First-principles data

Compound	Case	Theory	Remark	Stable charge state q for EF = EV (Ge) [e]	Equilibrium charge state at EF = EC in Ge [e]
germanium dangling bond with two O back-bonds and one Ge back-bond near the GeO₂/Ge(001) interface (model no. 2)	1.2 Å deep in a-GeO₂, measured from interface 1	HISS	one site in one model; shallow levels aren't counted	1	-1